compound	case	method	remark	kB T² d ln k_des/dT for molecular desorption at 250 °C [eV]	log10 of the frequency factor for molecular desorption in s⁻¹ at 250 °C	log10 k_des (k_des in s⁻¹) for desorption of the intact molecule at 150 °C	log10 k_des (k_des in s⁻¹) for desorption of the intact molecule at 250 °C	log10 k_des (k_des in s⁻¹) for desorption of the intact molecule at 350 °C	log10 k_des (k_des in s⁻¹) for desorption of the intact molecule at 450 °C
amorphous SiO2 with 4.1 OH per nm²	(dimethylamino)dimethyl(octyl)silane adsorbed, 2.90 nm² cell	transition-state theory on r2SCAN+rVV10	not checked against measurements; crowded by its periodic images; one patch of a glass that a learned potential made; the slab has a lower form	1.28	20.0	4.8	7.7	9.7	11.1